{"compound": "C3Nb2Ta", "space_group": "C2/m", "system": "neutral niobium vacancy (site 3 of 3), 36-atom cell, from the pure elements", "method": "MS1", "remark": "doubtful: it includes the strain energy of another functional's geometry", "formation energy [eV]": 4.1}
{"compound": "Pd3Ti5", "space_group": "P4/mmm", "system": "neutral palladium-on-titanium antisite (site 3 of 3), 32-atom cell, Ti-rich", "method": "PBEsol", "formation energy [eV]": 1.4}
{"compound": "As2Ga7InSb6", "space_group": "P1", "system": "neutral gallium vacancy (site 6 of 7), 32-atom cell, from the pure elements", "method": "PET-OMat-S (machine-learned potential)", "formation energy [eV]": 2.1}
{"compound": "MnRh3Zn4", "space_group": "P4/mmm", "system": "neutral rhodium vacancy (8-fold site), 32-atom cell, from the pure elements", "method": "r²SCAN+rVV10", "formation energy [eV]": 1.0}
{"compound": "In4Pd2Sc3", "space_group": "P-6", "system": "neutral scandium-on-palladium antisite (next to 3 In and 6 Sc), 27-atom cell, from the pure elements", "method": "PBEsol", "formation energy [eV]": 2.9}
{"compound": "IrPt2Sc4Zn", "space_group": "R-3m", "system": "neutral scandium-on-platinum antisite, 32-atom cell, from the pure elements", "method": "r²SCAN", "formation energy [eV]": 3.3}
{"compound": "Au3VSe4", "space_group": "P-43m", "system": "neutral V vacancy, 32-atom cell, from the pure elements", "method": "r²SCAN", "formation energy [eV]": 3.1}
{"compound": "Cd5Se3Te3Zn", "space_group": "P3m1", "system": "neutral selenium vacancy (site 2 of 3), 36-atom cell, from the pure elements", "method": "HSE06", "formation energy [eV]": 3.5}
{"compound": "P3Pd6Y2", "space_group": "P31m", "system": "neutral phosphorus self-interstitial, 33-atom cell, from the pure elements", "method": "PBEsol", "formation energy [eV]": -0.2}
{"compound": "Sr2OPo", "space_group": "P4/nmm", "system": "neutral O vacancy, 32-atom cell, from the pure elements", "method": "PBEsol", "formation energy [eV]": 6.0}
{"compound": "Al4Ti2Y", "space_group": "I4/mmm", "system": "neutral titanium vacancy, 28-atom cell, from the pure elements", "method": "r²SCAN", "formation energy [eV]": 2.6}
{"compound": "ordered NbAs0.5P0.5", "space_group": "P1", "system": "neutral phosphorus-on-niobium antisite (site 1 of 4), 24-atom cell, from the pure elements", "method": "r²SCAN", "formation energy [eV]": 4.0}
{"compound": "Si6Sn", "space_group": "C2/m", "system": "neutral silicon self-interstitial, 42-atom cell, Sn-rich", "method": "vdW-DF-cx", "remark": "doubtful: it includes the strain energy of another functional's geometry", "formation energy [eV]": 3.0}
{"compound": "B2Rh5Sc2V", "space_group": "P4/mbm", "system": "neutral rhodium vacancy (4-fold site), 40-atom cell, from the pure elements", "method": "r²SCAN+rVV10", "formation energy [eV]": 2.8}
{"compound": "Ta3Mo5", "space_group": "R3m", "system": "neutral Ta-on-Mo antisite (site 1 of 5), 32-atom cell, Ta-rich", "method": "HSE06", "remark": "doubtful: it includes the strain energy of another functional's geometry", "formation energy [eV]": -0.6}
{"compound": "KTlCl2", "space_group": "P4/mmm", "system": "neutral Tl vacancy, 32-atom cell, from the pure elements", "method": "HSE06", "remark": "doubtful: it includes the strain energy of another functional's geometry", "formation energy [eV]": 2.4}
{"compound": "Sc3PdCu8", "space_group": "P3m1", "system": "neutral Pd-on-Cu antisite (site 3 of 4), 36-atom cell, from the pure elements", "method": "HSE06", "remark": "doubtful: it includes the strain energy of another functional's geometry", "formation energy [eV]": -1.0}
{"compound": "Al4O10TiZr", "space_group": "Amm2", "system": "neutral oxygen vacancy (next to 2 Al and 2 Zr), 48-atom cell, from the pure elements", "method": "LDA", "remark": "doubtful: it includes the strain energy of another functional's geometry", "formation energy [eV]": 7.0}
{"compound": "Y4SnPTe2", "space_group": "P2/m", "system": "neutral Sn vacancy, 32-atom cell, from the pure elements", "method": "r²SCAN", "formation energy [eV]": 2.6}
{"compound": "Co8Mg3Nb", "space_group": "P3m1", "system": "neutral magnesium vacancy (next to 12 Co, 1 Mg and 3 Nb), 36-atom cell, from the pure elements", "method": "PBEsol", "formation energy [eV]": 2.5}
{"compound": "Cr4HfW", "space_group": "F-43m", "system": "neutral tungsten vacancy, 24-atom cell, from the pure elements", "method": "r²SCAN", "formation energy [eV]": 4.6}
{"compound": "AgCuIn2S8Sn2", "space_group": "Imm2", "system": "neutral tin self-interstitial, 28-atom cell, from the pure elements", "method": "HSE06", "remark": "doubtful: it includes the strain energy of another functional's geometry", "formation energy [eV]": 1.9}
{"compound": "Nb2S7TeW2", "space_group": "P3m1", "system": "neutral oxygen interstitial, 36-atom cell, from the pure elements", "method": "r²SCAN+D3(BJ)-ATM", "remark": "doubtful: it includes the strain energy of another functional's geometry", "formation energy [eV]": -2.5}
{"compound": "Bi2InTe4", "space_group": "R-3m", "system": "neutral bismuth self-interstitial, 28-atom cell, from the pure elements", "method": "r²SCAN+D3(BJ)", "formation energy [eV]": 1.3}